Within r2SCAN+rVV10, ScPSe4 [C2/m] is found to have a stacking period per layer in the parent crystal of 6.62 Å and a minimum interatomic separation between neighbouring layers of 3.74 Å.
Within r2SCAN+rVV10, FeNb2VSe10 [#6] is found to have a stacking period per layer in the parent crystal of 8.30 Å and a minimum interatomic separation between neighbouring layers of 3.31 Å.
Within r2SCAN+rVV10, PbSnS2 [#26] is found to have a stacking period per layer in the parent crystal of 5.72 Å and a minimum interatomic separation between neighbouring layers of 3.35 Å.
Within r2SCAN+rVV10, MnRhSe2 [Pmm2] is found to have a stacking period per layer in the parent crystal of 5.45 Å and a minimum interatomic separation between neighbouring layers of 3.67 Å.
Within r2SCAN+rVV10, Al2AmBr8 [#13] is found to have a stacking period per layer in the parent crystal of 7.12 Å and a minimum interatomic separation between neighbouring layers of 3.87 Å.
Nb2NiSe2S4 [#12] was studied in r2SCAN+rVV10, where its stacking period per layer in the parent crystal equals 5.98 Å and its minimum interatomic separation between neighbouring layers equals 3.46 Å.
Ba6IrIn [#12] was studied in r2SCAN+rVV10, where its stacking period per layer in the parent crystal equals 6.48 Å and its minimum interatomic separation between neighbouring layers equals 4.26 Å.
AuTa2S6 [#12] was studied in r2SCAN+rVV10, where its stacking period per layer in the parent crystal equals 5.89 Å and its minimum interatomic separation between neighbouring layers equals 3.45 Å.
Ge2O3(SO4) [Pmn21] was studied in r2SCAN+rVV10, where its stacking period per layer in the parent crystal equals 5.63 Å and its minimum interatomic separation between neighbouring layers equals 2.91 Å.
Within r2SCAN+rVV10, MgNi2Bi4 [Cmcm] is found to have a stacking period per layer in the parent crystal of 6.33 Å and a minimum interatomic separation between neighbouring layers of 3.42 Å.
Within r2SCAN+rVV10, palladium dinitrate (Pd(NO3)2) [#14] is found to have a stacking period per layer in the parent crystal of 4.37 Å and a minimum interatomic separation between neighbouring layers of 2.71 Å.
Within r2SCAN+rVV10, C7H7CeN2O8 [#2] is found to have a stacking period per layer in the parent crystal of 6.18 Å and a minimum interatomic separation between neighbouring layers of 1.70 Å.
Within r2SCAN+U+rVV10, manganese(II) hexafluoroarsenate (Mn(AsF6)2) [#2] is found to have a stacking period per layer in the parent crystal of 7.96 Å and a minimum interatomic separation between neighbouring layers of 2.84 Å.
C6H8CdN10O4 [#15] was studied in r2SCAN+rVV10, where its stacking period per layer in the parent crystal equals 4.14 Å and its minimum interatomic separation between neighbouring layers equals 1.84 Å.
Within r2SCAN+rVV10, gallium bismide (GaBi) [#11] is found to have a stacking period per layer in the parent crystal of 9.74 Å and a minimum interatomic separation between neighbouring layers of 3.65 Å.
Within r2SCAN+rVV10, As2OS2 [#1] is found to have a stacking period per layer in the parent crystal of 4.97 Å and a minimum interatomic separation between neighbouring layers of 3.22 Å.
Within r2SCAN+rVV10, Ca7Bi3O2 [Cmmm] is found to have a stacking period per layer in the parent crystal of 13.16 Å and a minimum interatomic separation between neighbouring layers of 3.62 Å.
AuMo6Te6 [#5] was studied in r2SCAN+rVV10, where its stacking period per layer in the parent crystal equals 8.05 Å and its minimum interatomic separation between neighbouring layers equals 3.88 Å.
PdBrCl [#14] was studied in r2SCAN+rVV10, where its stacking period per layer in the parent crystal equals 5.78 Å and its minimum interatomic separation between neighbouring layers equals 3.21 Å.
CrGeOS [#38] was studied in r2SCAN+rVV10, where its stacking period per layer in the parent crystal equals 7.54 Å and its minimum interatomic separation between neighbouring layers equals 3.17 Å.
PtPBr2 [#8] was studied in r2SCAN+rVV10, where its stacking period per layer in the parent crystal equals 8.01 Å and its minimum interatomic separation between neighbouring layers equals 3.66 Å.
Sr2NiGe [#160] was studied in r2SCAN+rVV10, where its stacking period per layer in the parent crystal equals 8.14 Å and its minimum interatomic separation between neighbouring layers equals 4.73 Å.
Within r2SCAN+rVV10, lithium fluorosulfate (LiSO3F) [#12] is found to have a stacking period per layer in the parent crystal of 4.64 Å and a minimum interatomic separation between neighbouring layers of 2.91 Å.
Within r2SCAN+rVV10, Hg2In2ZrCl6 [#12] is found to have a stacking period per layer in the parent crystal of 7.81 Å and a minimum interatomic separation between neighbouring layers of 3.47 Å.
TaNiSe5 [#63] was studied in r2SCAN+rVV10, where its stacking period per layer in the parent crystal equals 6.32 Å and its minimum interatomic separation between neighbouring layers equals 3.75 Å.
SnSiP [#63] was studied in r2SCAN+rVV10, where its stacking period per layer in the parent crystal equals 9.48 Å and its minimum interatomic separation between neighbouring layers equals 3.39 Å.
tantalum triselenide (TaSe3) [#11] was studied in r2SCAN+rVV10, where its stacking period per layer in the parent crystal equals 9.50 Å and its minimum interatomic separation between neighbouring layers equals 3.37 Å.
SeOF [#1] was studied in r2SCAN+rVV10, where its stacking period per layer in the parent crystal equals 5.17 Å and its minimum interatomic separation between neighbouring layers equals 2.91 Å.
Within r2SCAN+rVV10, Ta4Pd3Te16 [#12] is found to have a stacking period per layer in the parent crystal of 6.65 Å and a minimum interatomic separation between neighbouring layers of 3.77 Å.
Ba4RhPd [#15] was studied in r2SCAN+rVV10, where its stacking period per layer in the parent crystal equals 8.83 Å and its minimum interatomic separation between neighbouring layers equals 4.39 Å.